DFT results

Compound & Symmetry & System & Method & Remark & Adsorption energy of OH by HSE06 [eV] \\
\hline
SrBi₂O₆ & P3̄1m, #162 & (0001) surface & the study of adsorption in HSE06 (starting from r2SCAN's structures) & at this coverage & 2.59 \\